Computed values

| compound | symmetry | case | theory | remark | result |
|---|---|---|---|---|---|
| aqueous acid attack by H3O⁺ on cluster-modeled SiO2 (Si(OSiH3)F2-OSiH3) with hydrolytic Si-O bond rupture | - | extra explicit waters: 4, etchant: 1 M, mechanism: associative | PBE0-D3(BJ)/SMD//B3LYP-D4 | this method missed its lab check; probably too high, as the hydronium must stay beside the bond | Gibbs free energy barrier at 25 °C (largest rise from the reactants or any preceding minimum) 65.5 kJ mol⁻¹; base-10 logarithm of the per-bond Eyring rate in s⁻¹ at 25 °C and an etchant concentration of 1 mol L⁻¹ 1.3 |
| the reaction Ru(chd)(CO)3* + O* → Ru(chd)(CO)2* + CO2* on Ru(10-15) | - | chd: 1,3-cyclohexadiene | harmonic transition-state theory on optB88-vdW//rev-vdW-DF2 | the same calculation in rev-vdW-DF2 missed its lab check on barriers; the barrier may be far too high, as the path may not begin at the reactant's lowest pose; only an estimate, as no saddle converged | log10(kf/s⁻¹) at 200 °C, per site at unit coverages -4.7; log10(kf/s⁻¹) at 300 °C, per site at unit coverages -1.9; log10(kf/s⁻¹) at 400 °C, per site at unit coverages 0.0; lg(k_rev/s⁻¹) at 300 °C, site-normalised, unit coverages -4.4 |
| am-HfO2 with a surface F concentration of 6.7 at./nm² | - | surface Hf atom (bonded to 6 O, and to O of the adsorbate; 3.9 Å below the adsorbate-free surface's top heavy atom) beside intact adsorbed HCOOH, adsorbed at an areal density of 0.84/nm² | HSE06 ΔSCF on r²SCAN+rVV10 geometries | its lab check passed, but had no case like this; one small patch, and a learned potential made the glass; the surface is metastable, as it has a lower form; its calibration, in a metal, may not carry over; at best metastable, as a reacted form is lower; a bond of the surface opens; less sure for a transition metal in a compound | binding energy Eb of the hafnium 4f7/2 level with respect to the vacuum level of the surface without adsorbates (calibrated to one measured line) 22.46 eV |
| adsorbed Co monomer on Pt(111) stretched biaxially by 3% | - | - | PBEsol | - | nearest-neighbor Pt distance at the lowest-energy site 2.32 Å; had at the global-minimum site (zero at the clean surface's outermost atom) 1.42 Å; Bader partial charge at the energetically preferred site 0.48 e; adatom local spin magnetic moment, magnitude, by Hirshfeld analysis at the energetically most favorable site 2.10 μB; hcp versus fcc hollow energy difference, hcp minus fcc 0.043 eV |
| bimolecular oxidative-addition reaction between Pt(CH3)2(CO)2(g) and Si2H6(g) producing Pt(SiH3)2(CH3)2(CO)2(g) | - | - | transition-state theory with Eckart tunneling on CCSD(T)//ωB97X-D3(BJ) | the same calculation in ωB97M-V missed its lab check on rates; may be far slower at low pressure; its basis overbinds saddles with such heavy atoms, so the barrier is probably too low | log₁₀[k∞(100 °C)/(cm³ molec⁻¹ s⁻¹)] -28.0; log₁₀[k∞(200 °C)/(cm³ molec⁻¹ s⁻¹)] -25.3; log₁₀[k∞(300 °C)/(cm³ molec⁻¹ s⁻¹)] -23.5; log₁₀[k∞(400 °C)/(cm³ molec⁻¹ s⁻¹)] -22.2 |
| beta-gallium oxide | - | Fe_Ga-Si_Ga associate, charge +1, spin 5/2, on the Ga site with 4 O at a mean 1.84 Å and the Ga site with 6 O at a mean 2.00 Å, about Cs symmetry, nucleus: Ga with 4 O at 1.83 to 1.87 Å, 3.34 Å from the atom with the most spin, mean of 2 alike | PBEsol on HSE06 geometries | the isotropic part lacks core polarization | isotropic hyperfine parameter a(⁶⁹Ga) 7.13 MHz; ⁶⁹Ga anisotropic hyperfine parameter b (A∥ = a + 2b) 0.85 MHz |
| a regular As-As bond with added Cl near the interface of Al2O3 on As-terminated In0.5Ga0.5As(001) | - | 1.2 Å into the In0.5Ga0.5As from interface 1, the upper As-terminated (001) face of In0.5Ga0.5As against Al2O3 | r²SCAN | one site in one model; shallow levels aren't counted; the passivant doesn't stay bonded at the defect; includes a wider rearrangement of the stack | q (E_VBM ≤ EF ≤ E_CBM, In0.5Ga0.5As) -1 e |
| IGZO | P2/m | Al_Ga-F_i associate, no cation disorder, net spin moment per supercell 3 μB in charge state +2 and 2 μB in charge state +1 | HISS | the same atoms are lower as another defect; such values missed their lab check | classical (Franck-Condon) emission energy for radiative electron capture at charge +2 1.93 eV; vertical excitation energy from the VBM to the defect level, initial charge state +2 2.12 eV |
| zinc-blende gallium phosphide | F-43m | As_Ga, charge -1, spin 1/2, about C3v symmetry, nucleus: Ga with 4 P at 2.35 to 2.36 Å, 6.97 Å from the atom with the most spin, mean of 3 alike | HSE06 | the isotropic part lacks core polarization | isotropic hyperfine parameter a(⁶⁹Ga) 27.3 MHz; ⁶⁹Ga anisotropic hyperfine parameter b (A∥ = a + 2b) 1.11 MHz |
| short-circuited IrO2(101)/ZnO(0001)/IrO2(101) capacitor with a wurtzite film and O-terminated electrodes | - | 8 cation planes thick, rutile IrO2 strained to fit the film, abrupt single-domain model | RPBE on r²SCAN+rVV10 geometries | not checked against measurements; sensitive to spin; a band edge is near the Fermi level in r2SCAN+rVV10, so carriers may spill into the film | through-thickness electric field in the film (positive along P, negative against it) -3.5 MV/cm |
| hydroxylated alpha-Al2O3 (0001) carrying 15.3 × 10¹⁴ bridging OH/cm² | - | band of the O-H stretch of OH bonded to two Al (one mode per cell) at the reacting site before the step O-SiMe3* + TiCl4 → O-TiCl3* + SiMe3Cl (earlier: SiMe3(NMe2) binds at O-H and loses NMe2 as HNMe2), simulation cell of 1.4 nm² | r²SCAN+rVV10 | such values missed their lab check in r2SCAN+rVV10 | ω_harm 3800 cm⁻¹; Morse-estimated fundamental ν01 3612 cm⁻¹; vibrational wavenumber in the harmonic approximation with hydrogen exchanged for deuterium 2765 cm⁻¹ |
| (101) surface of α-cristobalite SiO2 with 4.9 Q³ silanols/nm² | - | band of the torsion of OH bonded to Hf (one mode per cell) at the reacting site after the step Hf-O-H* + TiCl4 → Hf-O-TiCl3* + HCl (earlier: HfCl4 binds at O-H and loses Cl as HCl, then H2O replaces the grafted group's Cl with OH, releasing HCl (three times)), simulation cell of 1.6 nm² | PBEsol | not checked against measurements; the product may have lower forms; less sure, as it couples to atoms that were held; rough, from few k-points | infrared intensity per cell, sum of the two in-plane polarizations 20 km/mol |
| diffusion of the interstitial H along the coincidence interface of NiAl(110) with Si-terminated 3C-SiC(111) | - | matched at 10:14 surface cells, rotated by 10.9°, SiC strained by 1.4% and -0.6% | RPBE | the same calculation in r2SCAN missed its lab check; an idealized interface | energy of the defect at the boundary minus that of the same defect in bulk NiAl -0.57 eV |
| amorphous In-Ga-Zn oxide (In:Ga:Zn = 10:1:1) | - | O atom (bonded to 3 In and 1 Zn at 2.01 to 2.18 Å), defect-free, quenched sample 7 | r²SCAN with semicore states | such values missed their lab check; a learned potential made the glass; the sign means little, as η is near 1 | C_Q(¹⁷O) 2.51 MHz |
| In-Zn-O in the amorphous phase (In:Zn at. ratio 2:1) | - | In atom (bonded to 6 O; 2.48 Å from the defect) at interstitial H (charge -1; as a hydroxyl; nearest metals In at 2.5 Å, Zn at 2.5 Å, In at 2.6 Å, In at 2.7 Å and In at 3.0 Å) | HSE06 on r²SCAN geometries | such values missed their lab check, which had only other elements; a learned potential made the glass; it may ionize in a larger cell; metals trap two of the electrons, and in HSE06 such forms are almost never as stable as charge +1 | ¹¹⁵In NQCC (C_Q) 234 MHz |
| hydroxylated monoclinic ZrO2(-111), with 4.5 bridging OH per nm² | - | Zr atom (bonded to 3 N and 2 C, and to 2 O of the surface) of intact adsorbed ZrCp(NMe2)3, coverage 0.75 per nm² | r²SCAN on r²SCAN+rVV10 geometries | partly dissociated, with a bond stretched by over 18%; a bond of the surface opens | ground-state partial charge on Zr from Bader analysis 2.45 e; Bader atomic charge q(Zr) in the core-hole final state, hole charge counted 2.32 e; adsorbate's uptake of Bader electrons in response to core ionisation (overstates the charge transfer) 0.28 |
| reaction Rh(EtCp)(CO)2(g) → Rh(s) + cyclo[C(CHCH3)CHCHCHCH](g) + 2 CO(g) + 1/2 H2(g) | - | - | optB88-vdW//rev-vdW-DF2 | this method missed its lab check, putting depositions too far uphill | ΔEel for the reaction 2.43 eV; Gibbs free energy of reaction at 200 °C and 1 bar partial pressure of each gas 0.44 eV; Gibbs free energy of reaction at 300 °C and 1 bar partial pressure of each gas 0.07 eV; Gibbs free energy of reaction at 400 °C and 1 bar partial pressure of each gas -0.28 eV |
| the reaction SiHCl3* → SiHCl2* + Cl* on Si-terminated MnP-type RhSi(011) (axes b < a < c) precovered with 7.6 Cl per nm² | - | 1.58 nm² cell | rev-vdW-DF2 | this method missed its lab check on clean surfaces' barriers; the layer rearranges into a higher form than its reference, and a lower one may exist; the clean surface's value is doubtful; it binds differently on the clean surface | transition-state destabilization relative to the clean surface, both energies referenced to the gas (positive = less stable) 2.01 eV |
| 4H-SiC | P63mc | Pd on Si's site, 4H polytype, charge -2, spin 1, on the hexagonal site of Si, about C3v symmetry, nucleus: C with 3 Si at 1.81 to 1.83 Å and 1 Pd at 2.09 Å, 2.09 Å from the atom with the most spin, mean of 3 alike | HSE06 | the ground state is unsure | A(¹³C) principal value (smallest in magnitude) 7.23 MHz; middle principal component of the carbon-13 HFC tensor (ordered by magnitude) 10.1 MHz; largest-magnitude principal component of the carbon-13 HFC tensor 38.7 MHz; core-polarization contribution to the ¹³C isotropic hyperfine coupling constant -12.5 MHz |
| zinc-blende indium phosphide | F-43m | C_P-Sn_In associate, charge 0, atom: In with 1 C at 2.27 Å and 3 P at 2.59 to 2.60 Å, 2.3 Å from the defect | r²SCAN ΔSCF | such values missed their lab check, which had only other elements; one k-point can split like atoms by about 0.3 eV | EB(In 3d) − EB(In 3d, perfect crystal) -0.13 eV; initial-state contribution to the In 3d core-level shift relative to the perfect crystal -0.16 eV; screening contribution to the In 3d binding-energy shift with respect to the pristine crystal 0.03 eV |
| solution-phase oxidation by HO2⁻ of the Si–Si linkage in SiH2(SiH3)–SiH3 (a cluster mimicking silicon, with water as solvent) | - | 6 additional explicit water molecules, 1 M etchant, stepwise oxidation | PBE0-D3(BJ)/SMD//B3LYP-D4 | this method missed its lab check; the change with temperature is unreliable | base-10 logarithm of the per-bond Eyring rate in s⁻¹ at 80 °C and an etchant concentration of 1 mol L⁻¹ 3.6 |
| Pd at the Mo/TiN coincidence phase boundary, (110) plane of Mo against the Ti-terminated (111) plane of TiN | - | 0.98 nm² of interface per solute atom, surface cell ratio 14:13, relative rotation 0.8°, residual TiN strain 0.2% / -2.7% | r²SCAN | not checked against measurements; an idealized interface, with no sites tried inside the TiN | solute segregation energy to the lowest-energy site from a substitutional site in bulk Mo (negative if bound) -0.76 eV |
| Ga-Zn-O in the amorphous phase (Ga:Zn at. ratio 1:5) | - | O atom (bonded to 4 Zn; 3.69 Å from the defect) at an O vacancy (charge 0; the missing O was bonded to 1 Ga and 2 Zn; nearest metals Zn at 1.6 Å, Zn at 1.6 Å, Ga at 1.6 Å, Zn at 3.2 Å and Zn at 3.4 Å) | r²SCAN | not checked against measurements; a learned potential made the glass; with the core hole its sign may differ | initial-state chemical shift of the O 1s binding energy from its mean in the defect-free film 0.26 eV; initial-state contribution to the O 1s binding energy shift, referenced to the same atom with no defect present -0.08 eV |
| *CH3CH2I → *CH2CH2I + *H on CH2CHCH2*-precovered Ir(111), 2.9 CH2CHCH2* nm⁻² | - | A = 1.03 nm² | RPBE//rev-vdW-DF2 | the layer rearranges into a higher form than its reference, and a lower one may exist; further bonds break past the saddle; the reactant is unbound in this method, so this means little; the top lies below the separated reactants or products | activation barrier relative to the adsorbed reactant 0.54 eV |